Calculated properties

Task: estimate the PBE+U result for Cr$_2$HfO$_5$ (C2/c).
Answer: largest spin moment on one atom 2.960 μB

Task: estimate the DFT-r2SCAN result for octalithium stannate (Li$_8$SnO$_6$) (P6$_3$cm).
Answer: shear modulus (Hill average) 46.36 GPa, Young's modulus (Hill average) 115.6 GPa, elastic constant C11 132.3 GPa, elastic constant C12 56.03 GPa and elastic constant C13 44.04 GPa

Task: estimate the DFT-PBE result for IrNi$_3$Ge$_4$ (P2$_1$/m).
Answer: volume 14 Å³/atom

Task: estimate the DFT (LDA) result for HfZrTi$_2$O$_8$ (I$\bar{4}$) (+2.4% biaxial strain in the (001) plane).
Answer: calculated smallest direct gap 2.961 eV